Simulation summary

DFT-r2SCAN gives clinopyroxene zinc metasilicate (C2/c) a percent a-axis strain at 1% volumetric strain of 0.50, a per cent change in b-axis length for a unit-cell volume change of 1 per cent of 0.48 and a relative change in cell parameter c (%) for a relative volume change of 1% of 0.28.